Computed values

Formula; Case; Theory; Remark; Quadrupole coupling C_Q of ¹⁷O [MHz]; Field-gradient asymmetry η
InGaZnO4 with an amorphous structure; "O atom (bonded to 1 In, 1 Ga and 1 Zn; 3.58 Å from the defect) at an O vacancy holding one H (charge +1; as H on metal; the missing O was bonded to 1 In, 1 Ga and 1 Zn; nearest metals Zn at 2.0 Å, Ga at 2.0 Å, In at 2.5 Å, Ga at 2.7 Å and Ga at 3.1 Å)"; DFT (r2SCAN); "such values missed their lab check; a learned potential made the glass"; 5.00; 0.62